hydroxylated α-Al2O3(0001), with 15.3 bridging OH per nm², surface O atom (bonded to H and 2 Al, and to V of the adsorbate; donating 2 H bonds to O; level with the adsorbate-free surface's top heavy atom; one of 2 alike) beside the adsorbed product of the step O-H* + VOCl3 → O-VOCl2* + HCl, coverage 0.73 per nm² by PBEsol ΔSCF on r2SCAN+rVV10 geometries (remark: its lab check passed, but had no case like this; the product may have lower forms) → core-level O 1s binding energy (from the vacuum level of the adsorbate-free surface, calibrated to one measured line) 535.68 eV, core-level O 1s binding-energy shift (relative to the substrate's own line) 1.34 eV
(101)-oriented alpha-cristobalite SiO2 with 4.9 Q3 Si-OH surface sites per nm², band of the Hf-N stretch of NH2 bonded to Hf (mixed with the motion of the slab's own bonds; one mode per cell) at the reacting site after the step O-HfCl3* + NH3 → O-HfCl2(NH2)* + HCl (earlier: HfCl4 binds at O-H and loses Cl as HCl), cell covering 1.6 square nanometres by r2SCAN+rVV10 (remark: not checked against measurements; the product may have lower forms; less sure, as it couples to atoms that were held) → infrared intensity (per cell, field normal to the surface) 5.3 km/mol
silicon (001) (clean, 2x1 reconstruction), gain peak (mostly the antisymmetric stretch of H bonded to Ge and Si) in the infrared difference spectrum (after less before, reacting groups only, field normal to the surface, 20 cm-1 line width) of the step Ge2H6(g) → Ge2H5* + H* (at the two atoms of one dimer (bare Si and bare Ge)), cell covering 2.4 square nanometres by r2SCAN+rVV10 (remark: the product may have lower forms) → harmonic wavenumber 1695 cm-1
In on Al's site near the interface of Al2O3 on As-terminated In0.5Ga0.5As(001), 0.2 Å into the amorphous Al2O3 from interface 1, the upper As-terminated (001) face of In0.5Ga0.5As against Al2O3, at a site bonded to 1 As + 4 O by HSE06 hybrid DFT (remark: one site in one model) → net spin moment (charge state 0) 0.00 μB, length of the In atom's shortest bond, to O (charge state 0) 2.076 Å, intrinsic atomic orbital (IAO) charge of the In atom (charge state 0) 0.74 e
β-Si3N4(0001) slab terminated by 6.0 NH2 and 6.0 NH per square nanometer of surface, C atom (in a molecule with no bond to the surface; bonded to 3 H and N; one of 8 alike) of intact adsorbed Sn(NMe2)4, coverage = 0.67/nm2 by r2SCAN ΔSCF on r2SCAN+rVV10 geometries (remark: its lab check passed, but had no case like this) → core-level C 1s binding energy (from the vacuum level of the adsorbate-free surface, calibrated to one measured line) 290.47 eV
dissociation of adsorbed MoO2Br2 into adsorbed MoO2Br and Br on CO-precovered Mo(321) (7.2 CO per nm²), 1.11 nm² of surface per periodic cell by optB88-vdW//rev-vdW-DF2 (remark: the same calculation in rev-vdW-DF2 missed its lab check on clean surfaces' barriers; the layer rearranges into a higher form than its reference, and a lower one may exist; it may split as it lands; the saddle has no imaginary mode on a rigid slab) → activation barrier from the adsorbed reactant 0.57 eV
monoclinic HfO2, N substituting for O complexed with an O-site vacancy, 4-fold Hf-coordinated O site (mean distance 2.20 Å) and 3-fold Hf-coordinated O site (mean distance 2.08 Å), total magnetic moment 0 μB for q = +1 and 1 μB for q = 0 by HISS (remark: such values missed their lab check) → vertical emission energy if radiative (electron capture at charge +1) 0.66 eV, vertical photoionization energy (electron release from charge 0) 3.18 eV
Ta-doped anatase TiO2 (I41/amd) with 1.56% of the Ti sites substituted (4.6×10²⁰ cm⁻³), periodically repeated neutral dopants, lattice constants fixed at the undoped r2SCAN values, no SOC by r2SCAN meta-GGA (remark: not checked against measurements) → band velocity relative to the undoped band's (corrected for the array's band folding, at the Fermi surface) 1, spectral weight kept by the unfolded band (at the Fermi surface) 99 %, share of the band on Ta (at the Fermi surface) 0.5 %, share of the band on the replaced atom before doping (at the Fermi surface) 1.5 %
Ru(0001), with a full layer of H in fcc hollows, N atom (in C11H24N3Zr, which has no bond to the surface; bonded to 2 C and Zr; one of 2 alike) of reacted ZrCp(NMe2)3 (turned into C11H24N3Zr (with H from the slab, with no bond to the surface)), coverage 0.99 per nm² by PBEsol ΔSCF on r2SCAN+rVV10 geometries (remark: not checked against measurements; other products may be lower; the hole is probably overscreened in this small cell; a charge-transfer final state, so the main line may lie higher) → core-level N 1s binding-energy shift (relative to N bonded to 2 C and Zr in gaseous ZrCp(NMe2)3, a mean over 3 such atoms, after adding the adsorbate-free surface's work function) 1.35 eV
WSe2, recoiling Se atom, 2H polytype, bonded to 3 W, 150-atom cell at 0 K, at r2SCAN+rVV10's lattice, kicked about 3° off [0001], 47° from pointing at a bonded neighbour, on a line that passes 0.2 Å from the Se atom 3.3 Å ahead by r2SCAN molecular dynamics (remark: not checked against measurements; run without spin, though a magnetic state lies lower) → energy stored in the relaxed damage (after a recoil of 42.8 eV) 8.15 eV
freestanding Hf0.5Zr0.5O2 membrane with (010) faces and 6 cation layers, derived from the antipolar orthorhombic Pbca polymorph, Miller indices referred to a 10.0 × 5.2 × 5.1 Å cell, alternating Hf and Zr planes, 2 O replaced by NH per 51 Å² cell on each surface by one-shot HSE06 on r2SCAN+rVV10 orbitals and geometries (remark: not checked against measurements; sensitive to the arrangement of H; the k-mesh can miss a band edge) → electron affinity (from the bulk band edge, face with the higher vacuum level) 2.94 eV, electron affinity (from the bulk band edge, face with the lower vacuum level) 2.78 eV
p(2×2)-O/Ir(111) (0.25 ML, fcc hollow), N atom (bonded to 2 C and Si, and to Ir of the surface) of intact adsorbed SiH3(NMe2), coverage = 0.98/nm2 by RPBE ΔSCF on r2SCAN+rVV10 geometries (remark: its lab check passed, but had no case like this; at best metastable, as a reacted form is lower) → core-level N 1s binding energy (from the Fermi level, calibrated to one measured line) 399.17 eV
AlN, Ru substituting for Al, charge +2, spin 1/2, about Cs symmetry, nucleus: Al with 4 N at 1.85 to 2.01 Å, 3.03 Å from the atom with the most spin by HSE06 hybrid DFT (remark: the isotropic part lacks core polarization) → isotropic ²⁷Al hyperfine coupling a 18.0 MHz, axial ²⁷Al hyperfine coupling b (A∥ = a + 2b) 3.19 MHz
Al(Me-amd)I2 adsorbed on Al-terminated θ-CuAl2(001), Me-amd: N,N'-dimethylacetamidinate by r2SCAN+rVV10//rev-vdW-DF2 (remark: the same calculation in rev-vdW-DF2 missed its lab check on binding energies) → harmonic free energy of adsorption at 10 Pa (300 °C) -0.23 eV, harmonic free energy of adsorption at 10 Pa (400 °C) 0.13 eV
Ga-Zn-O in the amorphous phase (Ga:Zn at. ratio 2:1), O atom (bonded to 2 Ga and 1 Zn; 2.58 Å from the defect) at an O vacancy (charge +2; the missing O was bonded to 2 Ga and 2 Zn; nearest metals Ga at 2.1 Å, Ga at 2.3 Å, Zn at 2.4 Å, Zn at 2.7 Å and Ga at 3.6 Å) by r2SCAN meta-GGA (remark: not checked against measurements; a learned potential made the glass; without the cell's charged background, about 0.2 eV higher per unit of positive charge; with the core hole its sign may differ) → initial-state O 1s binding-energy shift (relative to its element's mean in the defect-free film) 0.63 eV, initial-state O 1s binding-energy shift (relative to the same atom without the defect) 0.39 eV
hydrogenated amorphous silicon carbonitride (a-SiCN:H, 21 at.% H, Si46N32C26H28 cell), reaction Si-N + H2 → Si-H + H-N of one molecule with one Si-N bond, one typical site, r(Si–N) = 1.81 Å, CN of attacked Si = 3 N + 1 C, CN of leaving N = 3 Si, θ(Si–N–Si) = 113°, 121° from the reacting bond by PBE0-D3(BJ) on r2SCAN+rVV10 geometries (remark: the glass is a bond-switching model; this glass's gap and easiest reactions may be those of defects) → theoretical gap of the cell at Γ (before the molecule comes) 4.64 eV, theoretical gap of the cell at Γ (with the molecule beside it, before it reacts) 4.58 eV, theoretical gap of the cell at Γ (at the transition state) 4.64 eV, theoretical gap of the cell at Γ (in the product) 4.62 eV
glassy GeSe2, one H2O molecule, min.-energy site, 1 cell, d(center–nearest atom) = 2.76 Å in pristine glass, min. contact d(H···Se) = 2.35 Å by r2SCAN on r2SCAN+rVV10 geometries (remark: not checked against measurements; a learned potential made the glass) → solution energy (from the free gas, negative if bound) -0.47 eV
luzonite Ga3AlAs4 in P-43m, W on Al's site, an ordered alloy by G0W0@r2SCAN + r2SCAN relaxation energies (remark: spin-orbit coupling matters here, and is left out; less sure for a partly filled d or f shell; not converged with the cell's size; not checked against measurements) → transition level above valence band (0/-1) 1.50 eV
Rh-precovered (15.8 adatoms/nm²) mixed Al/Rh termination of RhAl(110) with one H adatom added, 1.01 nm² of surface per periodic cell by rev-vdW-DF2 (remark: this method missed its lab check on clean surfaces) → formation energy (against H2(g)) -0.64 eV, change in adsorption energy from the clean surface (positive if weaker) -0.15 eV
amorphous 4:2:3 indium-gallium-zinc oxide, In atom (bonded to 5 O; to 6 O without the defect; 2.58 Å from the defect) at an O vacancy (charge +2; the missing O was bonded to 4 In; nearest metals In at 2.3 Å, In at 2.5 Å, In at 2.6 Å, Zn at 3.2 Å and In at 3.4 Å) by HSE06 on r2SCAN geometries (remark: such values missed their lab check, which had only other elements; a learned potential made the glass) → quadrupole coupling C_Q of ¹¹⁵In 282 MHz
the aqueous cleavage of the Si-Ge bond of Si(OH)-Ge at a corner of a ten-atom cage cut from silicon and capped with H, as on a (111) face, with Si elsewhere (a cluster model of SiGe) by F⁻, 3 further explicit waters, etchant at 1 mol/L, associative path by ωB97M-V/SMD//B3LYP-D4 (remark: this method missed its lab check) → electronic energy of the reactant complex relative to the separated reactants -50.8 kJ/mol, electronic energy of the first transition state relative to the separated reactants (Si-F forms) -34.3 kJ/mol, electronic energy of the first intermediate relative to the separated reactants (adduct) -51.1 kJ/mol, electronic energy of the second intermediate relative to the separated reactants (with the bond broken and a new group on the center) -54.0 kJ/mol, electronic energy of the third transition state relative to the separated reactants (H transfer) 2.7 kJ/mol, electronic energy of the product complex relative to the separated reactants -87.0 kJ/mol
stibnite (Sb2S3), Zr substituting for Sb, Wyckoff position 4c, coordinated by 5 S at an average distance of 2.70 Å by HSE06 hybrid DFT (remark: a lower state may be missing; less sure for a partly filled d or f shell; this method missed its lab check) → transition level above valence band (+1/-1) 1.42 eV, transition level below conduction band (+1/-1) 0.41 eV
h-BN in P63/mmc, B on N's site next to N on B's site, at the measured lattice, charge 0, atom: B with 2 N at 1.41 to 1.45 Å and 1 B at 1.67 Å, 1.6 Å from the defect by r2SCAN ΔSCF (remark: such values missed their lab check, which had only other elements) → core-level B 1s binding-energy shift (relative to the perfect crystal) -1.38 eV, initial-state part of the B 1s shift (relative to the perfect crystal) -1.07 eV, final-state (screening) part of the B 1s shift (relative to the perfect crystal) -0.31 eV
bare WC(0001), ending in W, ordered monolayer of the carboxylic acid C7H6O2 (R-COOH → RCOO* + ½ H2, R = phenyl) by optB88-vdW on rev-vdW-DF2 geometries (remark: not checked against measurements; a small difference, which magnifies errors; at one density or more, a carboxylate has bent over, and binds through its carbon too; at one density or more, a ring has leant over, and binds through its carbons) → reaction energy per added molecule (on going from 3.42 to 3.90 per nm², negative if favourable) -6.8 eV, reaction energy per added molecule (on going from 3.90 to 4.55 per nm², negative if favourable) -1.2 eV
Cu in Fm-3m, Mn-Si pair (Mn on Cu's site and Si on Cu's site), periodic simulation cell of 108 sites by RPBE on rescaled r2SCAN geometries (remark: the same calculation in r2SCAN missed its lab check on indium's pairs in Cu and Ag) → binding energy (of the most stable configuration found, positive if they attract) 0.042 eV
bare Al(111), band of the rock of CH3 bonded to Si (mixed with the antisymmetric Si-C stretch of CH3 bonded to Si; the 2nd highest in wavenumber of 3 such; 2 modes per cell) at the reacting site after the step SiMe3(NMe2) → SiMe3* + NMe2*, 1.1 nm² cell by rev-vdW-DF2 (remark: not checked against measurements; the product may have lower forms) → infrared intensity (per cell, field normal to the surface) 0.2 km/mol
gaseous Cr(C6H6)(CO)2, name: (benzene)dicarbonylchromium by ωB97M-V//ωB97X-D3(BJ) (remark: a ground state's spin is unsure; spin-contaminated) → change in the anion's energy on relaxing from the neutral's geometry -0.19 eV
Si–N bond cleavage by aqueous OH⁻ in the silicon nitride cluster model Si(OH)3-NHSiH3, 2 extra explicit H2O, [etchant] = 1 M, associative pathway by ωB97M-V/SMD//B3LYP-D4 (remark: this method missed its lab check) → Gibbs energy of the reactant complex relative to the separated reactants (25 °C) -19.3 kJ/mol, Gibbs energy of the first transition state relative to the separated reactants (Si-O forms, 25 °C) 30.7 kJ/mol, Gibbs energy of the first intermediate relative to the separated reactants (adduct, 25 °C) 0.9 kJ/mol, Gibbs energy of the second transition state relative to the separated reactants (H transfer, 25 °C) 34.1 kJ/mol, Gibbs energy of the second intermediate relative to the separated reactants (adduct, 25 °C) 30.0 kJ/mol, Gibbs energy of the product complex relative to the separated reactants (25 °C) -45.3 kJ/mol
pristine W(110), C atom (bonded to 3 H and Pt, and to W of the surface) of intact adsorbed Pt(MeCp)Me3, coverage = 0.88/nm2 by RPBE ΔSCF on r2SCAN+rVV10 geometries (remark: not checked against measurements; partly dissociated, with a bond stretched by over 18%; at best metastable, as a reacted form is lower) → core-level C 1s binding-energy shift (relative to C bonded to 3 H and Pt in gaseous Pt(MeCp)Me3, after adding the adsorbate-free surface's work function) -0.95 eV
GaN, B substituting for Ga complexed with Fe substituting for Ga, spin-polarized, total moment 4 μB at charge state +1 and 5 μB at charge state 0 by r2SCAN + one-dimensional multiphonon theory with HSE06 coupling (remark: may be a broken-symmetry spin state; from an extrapolated curve; such values missed their lab check badly, and real capture can be far faster) → direct multiphonon capture cross-section at 300 K (hole capture at charge 0) 4.5e-17 cm²
N2(a) → 2 N(a), Ti5Si3(0001), Si/Ti termination by RPBE//rev-vdW-DF2 (remark: the program warned about an electronic state) → activation barrier from the adsorbed reactant 0.73 eV, energy of the transition state relative to the gas-phase reactant -0.76 eV
solid Cr(C13H19)2 (C13H19 has SMILES C=C(C)[CH-]C1=CCC2CC1C2(C)C), crystallizing as discrete molecules in P212121, with Z = 8 for the primitive cell by rev-vdW-DF2 → mean Cr-C bond length 2.188 Å, shortest intermolecular H-H contact 1.94 Å, shortest intermolecular C-H contact 2.66 Å, shortest intermolecular C-C contact 3.38 Å